DFT results

Q: What does r²SCAN ΔSCF on r²SCAN+rVV10 geometries give for a surface Al atom (bonded to 3 O, and to O of the adsorbate; 0.3 Å above the adsorbate-free surface's top heavy atom) beside intact adsorbed HCOOH on bare α-Al<sub>2</sub>O<sub>3</sub> (0001) substrate (θ = 0.73 nm⁻²) (remark: at best metastable, as a reacted form is lower)?
A: The XPS chemical shift of Al 2p3/2 from the substrate component is -0.04 eV, the Al 2p3/2 XPS shift due to initial-state effects, measured from the substrate's own peak is -0.50 eV and the final-state contribution to the Al 2p3/2 core-level shift relative to the substrate peak is 0.46 eV.